C dangling bond (backed by three Si, a C adatom over a second-layer C) with added OH near the interface of SiO2 on the polar faces of 4H-SiC, 0.4 Å into the amorphous SiO2 from interface 1, the Si face, (0001), of 4H-SiC against SiO2 / HISS (remark: one site in one model; a metastable level in HSE06; a lower structure may be missing; the defect moves or rebonds away from this site; its depth differs with its charge; the same calculation in HSE06 missed its lab check) / Fermi level above the 4H-SiC VBM at which charge states +2 and +1 have equal formation energy 1.27 eV / Fermi level above the 4H-SiC VBM at which charge states +1 and 0 have equal formation energy 0.92 eV